Simulation summary

Within PBEsol with a finer k-mesh on r2SCAN+rVV10 geometries, a shorted MIM capacitor with a wurtzite Al₀.₆₇Sc₀.₃₃N(0001) dielectric and Mo(110) electrodes (8 cation planes thick, ordered alloy with zigzag chains of the rarer cation, bcc Mo strained to fit the film, abrupt single-domain model, with 1 N added for each outermost cation at its top interface, polarized away from the top interface) (remark: the same calculation in HSE06 missed its lab check; an electrode reconstructed) is found to have a Φn (P pointing away from the interface) of 1.79 eV, a Φn (P pointing toward the interface) of 1.05 eV, a p-type Schottky barrier with polarisation pointing away from the interface of 0.87 eV and a hole SBH at the interface on the head side of the polarization vector of 1.61 eV.
Within HSE06 band edges on the r2SCAN+rVV10 line-up, a shorted capacitor of tetragonal (P4mm) PbZr0.5Ti0.5O3 (001) between IrO2-ended SrIrO3(001) electrodes (17 cation planes thick, ending in PbO, ordered alloy, cubic perovskite SrIrO3 strained to fit the film, abrupt single-domain model) (remark: this method missed its lab check; sensitive to spin) is found to have a Φn (P pointing away from the interface) of 2.29 eV, a Φn (P pointing toward the interface) of 1.08 eV, a p-type Schottky barrier with polarisation pointing away from the interface of 1.26 eV and a hole SBH at the interface on the head side of the polarization vector of 2.47 eV.
a wurtzite Al₀.₆₇Sc₀.₃₃N(0001) film sandwiched between C-terminated TiC(111) electrodes under short-circuit conditions (monodomain film with 8 cation planes, chemically ordered with the minority cation in zigzag chains, lattice mismatch taken up by straining the rocksalt TiC) was studied in HSE06 band edges on the r2SCAN+rVV10 line-up (remark: this method missed its lab check; the electrode is strained by up to 7.1%; an electrode reconstructed; an interface reacted; a band edge is near the Fermi level in r2SCAN+rVV10, so carriers may spill into the film), where its Φn (P pointing away from the interface) equals 3.22 eV, its Φn (P pointing toward the interface) equals 1.71 eV, its p-type Schottky barrier with polarisation pointing away from the interface equals 0.59 eV and its hole SBH at the interface on the head side of the polarization vector equals 2.10 eV.
a shorted capacitor of tetragonal (P4mm) BaTiO3 (001) between TiC(001) electrodes (17 cation planes thick, ending in TiO2, rock-salt TiC strained to fit the film, abrupt single-domain model) was studied in LDA on r2SCAN+rVV10 geometries (remark: the same calculation in HSE06 missed its lab check; the electrode is strained by up to 8.2%; carriers spilled into the film in r2SCAN+rVV10, so barriers and fields reflect a pinned band edge, not the interface), where its Φn (P pointing away from the interface) equals 0.52 eV, its Φn (P pointing toward the interface) equals -0.18 eV, its p-type Schottky barrier with polarisation pointing away from the interface equals 1.23 eV and its hole SBH at the interface on the head side of the polarization vector equals 1.94 eV.
Within RPBE on r2SCAN+rVV10 geometries, a shorted capacitor of polar (Pca21) ZrO2 (111) between Mo(111) electrodes (6 cation planes thick, bcc Mo strained to fit the film, abrupt single-domain model, polarization counted from cubic fluorite) (remark: the same calculation in HSE06 missed its lab check; the electrode is strained by up to 6.8%) is found to have a Φn (P pointing away from the interface) of 0.65 eV, a Φn (P pointing toward the interface) of 0.95 eV, a p-type Schottky barrier with polarisation pointing away from the interface of 3.29 eV and a hole SBH at the interface on the head side of the polarization vector of 2.99 eV.
Within LDA on r2SCAN+rVV10 geometries, a shorted capacitor of tetragonal (P4mm) PbTiO3 (001) between SrO-ended SrRuO3(001) electrodes (17 cation planes thick, ending in TiO2, at -1% biaxial strain, cubic perovskite SrRuO3 strained to fit the film, abrupt single-domain model) (remark: the same calculation in HSE06 missed its lab check; sensitive to spin; carriers spilled into the film in r2SCAN+rVV10, so barriers and fields reflect a pinned band edge, not the interface) is found to have a Φn (P pointing away from the interface) of 1.16 eV, a Φn (P pointing toward the interface) of -0.29 eV, a p-type Schottky barrier with polarisation pointing away from the interface of 0.36 eV and a hole SBH at the interface on the head side of the polarization vector of 1.80 eV.
a wurtzite Al₀.₇₅Sc₀.₂₅N(0001) film sandwiched between Ta-terminated TaC(111) electrodes under short-circuit conditions (8-cation-plane alloy slab with ordered zigzag chains of the minor cation, TaC in the NaCl structure epitaxially strained to the slab, atomically abrupt contacts, no domain walls) was studied in PBEsol on r2SCAN+rVV10 geometries (remark: the same calculation in HSE06 missed its lab check), where its Φn (P pointing away from the interface) equals 1.39 eV, its Φn (P pointing toward the interface) equals 0.56 eV, its p-type Schottky barrier with polarisation pointing away from the interface equals 2.05 eV and its hole SBH at the interface on the head side of the polarization vector equals 2.89 eV.
Within TASK on r2SCAN+rVV10 geometries, a polar Pca2_1 Hf₀.₅Zr₀.₅O₂(001) slab between the (110) faces of two tungsten electrodes shorted together (8 cation planes thick, ordered alloy, bcc W strained to fit the film, abrupt single-domain model, polarization counted from cubic fluorite, with Ta in place of all the outermost cations and 1/2 O added for each outermost cation at its top interface, polarized away from the top interface) (remark: the same calculation in HSE06 missed its lab check) is found to have a Φn (P pointing away from the interface) of 2.34 eV, a Φn (P pointing toward the interface) of 2.36 eV, a p-type Schottky barrier with polarisation pointing away from the interface of 3.05 eV and a hole SBH at the interface on the head side of the polarization vector of 3.03 eV.
a ferroelectric Pca2_1 HfO₂(001) film sandwiched between Ta-terminated TaN(111) electrodes under short-circuit conditions (single-domain slab with 8 cation planes, rock-salt-structured TaN strained to match it, abrupt contacts, P = 0 for cubic fluorite) was studied in TASK on r2SCAN+rVV10 geometries (remark: the same calculation in HSE06 missed its lab check; an electrode reconstructed), where its Φn (P pointing away from the interface) equals 1.65 eV, its Φn (P pointing toward the interface) equals 2.38 eV, its p-type Schottky barrier with polarisation pointing away from the interface equals 4.23 eV and its hole SBH at the interface on the head side of the polarization vector equals 3.49 eV.
a polar Pca2_1 ZrO₂(001) slab between the (0001) faces of two titanium electrodes shorted together (8 cation monolayers, misfit taken up by straining the hcp Ti, atomically abrupt interfaces, no domain walls, polarization referred to the cubic fluorite structure) was studied in LDA on r2SCAN+rVV10 geometries (remark: the same calculation in HSE06 missed its lab check; the film became distorted at an interface), where its Φn (P pointing away from the interface) equals 0.54 eV, its Φn (P pointing toward the interface) equals 0.49 eV, its p-type Schottky barrier with polarisation pointing away from the interface equals 3.25 eV and its hole SBH at the interface on the head side of the polarization vector equals 3.30 eV.
Within HSE06 band edges on the r2SCAN+rVV10 line-up, ferroelectric orthorhombic (Pca2_1) HfO₂(001) sandwiched between short-circuited Ni-terminated NiSi₂(001) electrodes (film thickness 8 cation planes, fluorite-structured NiSi₂ strained in-plane to match the film, atomically sharp interfaces, single-domain state, P measured from cubic fluorite) (remark: this method missed its lab check; the electrode is strained by up to 6.7%) is found to have a Φn (P pointing away from the interface) of 3.30 eV, a Φn (P pointing toward the interface) of 3.41 eV, a p-type Schottky barrier with polarisation pointing away from the interface of 2.85 eV and a hole SBH at the interface on the head side of the polarization vector of 2.74 eV.
Within PBEsol on r2SCAN+rVV10 geometries, a ferroelectric Pca2_1 Hf₀.₅Zr₀.₅O₂(001) film sandwiched between W-terminated WN(0001) electrodes under short-circuit conditions (thickness = 8 cation planes, ordered alloy configuration, misfit strain applied to the NiAs-type WN electrodes, abrupt interfaces and a single domain assumed, polarization w.r.t. nonpolar cubic fluorite) (remark: the same calculation in HSE06 missed its lab check; the electrode is strained by up to 7.2%) is found to have a Φn (P pointing away from the interface) of 1.86 eV, a Φn (P pointing toward the interface) of 1.80 eV, a p-type Schottky barrier with polarisation pointing away from the interface of 2.19 eV and a hole SBH at the interface on the head side of the polarization vector of 2.25 eV.
Within LDA on r2SCAN+rVV10 geometries, a metal–ferroelectric–metal stack (P4mm BaTiO₃ (001) film, RuO₂ (110) electrodes with O termination, short-circuited) (11 cation planes thick, ending in BaO, rutile RuO2 strained to fit the film, single domain) (remark: the same calculation in HSE06 missed its lab check; an interface reacted; sensitive to spin) is found to have a Φn (P pointing away from the interface) of 0.55 eV, a Φn (P pointing toward the interface) of 0.48 eV, a p-type Schottky barrier with polarisation pointing away from the interface of 1.20 eV and a hole SBH at the interface on the head side of the polarization vector of 1.28 eV.
Within TASK on r2SCAN+rVV10 geometries, a shorted capacitor of polar (Pca21) HfO2 (111) between Ru(0001) electrodes (6 cation planes thick, hcp Ru strained to fit the film, abrupt single-domain model, polarization counted from cubic fluorite) (remark: the same calculation in HSE06 missed its lab check) is found to have a Φn (P pointing away from the interface) of 2.61 eV, a Φn (P pointing toward the interface) of 2.84 eV, a p-type Schottky barrier with polarisation pointing away from the interface of 3.21 eV and a hole SBH at the interface on the head side of the polarization vector of 2.98 eV.
Within HSE06 band edges on the r2SCAN+rVV10 line-up, a wurtzite ZnO(0001) film sandwiched between O-terminated RuO₂(101) electrodes under short-circuit conditions (8 cation planes thick, rutile RuO2 strained to fit the film, abrupt single-domain model) (remark: this method missed its lab check; carriers spilled into the film in r2SCAN+rVV10, so barriers and fields reflect a pinned band edge, not the interface) is found to have a Φn (P pointing away from the interface) of 1.42 eV, a Φn (P pointing toward the interface) of 0.12 eV, a p-type Schottky barrier with polarisation pointing away from the interface of 1.14 eV and a hole SBH at the interface on the head side of the polarization vector of 2.45 eV.
Within TASK on r2SCAN+rVV10 geometries, ferroelectric orthorhombic (Pca2_1) Hf₀.₅Zr₀.₅O₂(001) sandwiched between TaN(110) electrodes under short-circuit conditions (single-domain ordered-alloy slab with 8 cation planes, rock-salt-structured TaN strained to match it, abrupt contacts, P = 0 for cubic fluorite) (remark: the same calculation in HSE06 missed its lab check) is found to have a Φn (P pointing away from the interface) of 1.90 eV, a Φn (P pointing toward the interface) of 1.18 eV, a p-type Schottky barrier with polarisation pointing away from the interface of 3.43 eV and a hole SBH at the interface on the head side of the polarization vector of 4.14 eV.